Simulation summary

r²SCAN gives Ba$_2$Ag$_3$AuZn$_4$ in P-4m2, #115 a distance between the nearest silver and zinc atoms of 2.66 Å, a distance between the nearest gold and zinc atoms of 2.66 Å and a distance between the nearest barium and silver atoms of 3.45 Å.

r²SCAN gives LiPrSn in P6$_3$mc, #186 an interband contribution to ε$_2$ at 0.5 eV of 15, an interband contribution to ε$_2$ at 0.75 eV of 20, an interband contribution to ε$_2$ at 1 eV of 18, an interband contribution to ε$_2$ at 1.25 eV of 19, an interband contribution to ε$_2$ at 1.5 eV of 18 and an interband contribution to ε$_2$ at 2 eV of 17.